Computed values

1. niobium tungsten molybdenum sulfide (NbWMo2S8) in P3m1, scandium on the molybdenum site (site 2 of 2), sublattice concentration 1/6: PBE+D3(BJ) average DOS within approximately ±0.4 eV of the Fermi level 0.320 states/eV per atom
2. Hf2CO in R-3m, neutral oxygen vacancy, 28-atom supercell, referenced to the pure elements: GGA-PBEsol formation energy 4.51 eV
3. SiGe7 in P3m1, phosphorus on the germanium site (site 6 of 7), sublattice concentration 1/63: GGA-PBEsol theoretical energy of the lowest unoccupied state relative to the highest occupied state 0.000 eV
4. indium gallium sulfide (InGaS2) in P-3m1: SevenNet-0 (machine-learned potential) (remark: doubtful: it includes the strain energy of another functional's geometry) formation energy from the elements -0.55 eV/atom
5. SnGe2CSi8 in C2: PET-OMAD-S (machine-learned potential) formation energy from the elements 0.15 eV/atom
6. Ga2TeSe in P3m1: PBE+D3(BJ) (remark: without LO-TO splitting) highest Γ-point phonon frequency 294 cm⁻¹
7. yttrium nickel silicide (YNi2Si2) in I4/mmm: GGA-PBEsol formation energy from the elements -0.93 eV/atom
8. vanadium platinum silicide (VPtSi), (110)-oriented film, ca. 8 Å thick, in the ordered crystal's own setting, outermost Si sites occupied by Pb: GGA-PBE ionization potential (IP) 4.42 eV